Computed values

Bi₂CTi₄ (I4/mmm) was studied in DFT (r2SCAN), where its worst-axis ρ_0λ equals 66.5 ×10⁻¹⁶ Ω m². Fe₂IrTa (P4/mmm) was studied in DFT (r2SCAN), where its worst-axis ρ_0λ equals 9.90 ×10⁻¹⁶ Ω m². Ta3V8Pt (R3m) was studied in DFT (r2SCAN), where its worst-axis ρ_0λ equals 17.7 ×10⁻¹⁶ Ω m². Within DFT (r2SCAN), MgMn6P4 (P-6m2) is found to have a worst-axis ρ_0λ of 35.5 ×10⁻¹⁶ Ω m². Within DFT (r2SCAN), Al₄ZnZr₅ (P4/mmm) is found to have a worst-axis ρ_0λ of 25.5 ×10⁻¹⁶ Ω m² and a spin polarization of the current of 8 %. Within DFT (r2SCAN), NRh₂Zr₆ (P2₁/c) is found to have a worst-axis ρ_0λ of 44.0 ×10⁻¹⁶ Ω m². Within DFT (r2SCAN), CoIrRh₂ (Cm) is found to have a worst-axis ρ_0λ of 13.5 ×10⁻¹⁶ Ω m². Within DFT (r2SCAN), CaP₂Pd₄Sn (P4/mmm) is found to have a worst-axis ρ_0λ of 20.5 ×10⁻¹⁶ Ω m². CaLaSr₂ (P4mm) was studied in DFT (r2SCAN), where its worst-axis ρ_0λ equals 459 ×10⁻¹⁶ Ω m². Within DFT (r2SCAN), Ag₃IrMg₆ (P2₁/m) is found to have a worst-axis ρ_0λ of 18.6 ×10⁻¹⁶ Ω m². Cu₂LaNaP₂ (P3̄m1) was studied in DFT (r2SCAN), where its worst-axis ρ_0λ equals 112 ×10⁻¹⁶ Ω m². AuBa₂Cu₃Sb₄ (P4̄m2) was studied in DFT (r2SCAN), where its worst-axis ρ_0λ equals 61.6 ×10⁻¹⁶ Ω m². Within DFT (r2SCAN), C₃N₄OZr₈ (R3̄m) is found to have a worst-axis ρ_0λ of 14.8 ×10⁻¹⁶ Ω m². Within DFT (r2SCAN), Ga₂GeNi₂ (P3̄m1) is found to have a worst-axis ρ_0λ of 21.8 ×10⁻¹⁶ Ω m². SrRu2Sn2B (P4/mmm) was studied in DFT (r2SCAN), where its worst-axis ρ_0λ equals 28.4 ×10⁻¹⁶ Ω m². Fe₄Pd₂PtRh₂ (C2/m) was studied in DFT (r2SCAN), where its worst-axis ρ_0λ equals 17.5 ×10⁻¹⁶ Ω m² and its spin polarization of the current equals 65 %.